RPBE predicts that diffusion of the N self-interstitial along the Σ17 (410)[001] symmetric tilt grain boundary in rock-salt TiN (remark: not checked against measurements) has an energy of the defect at the boundary minus that of the same defect in bulk TiN of -4.20 eV.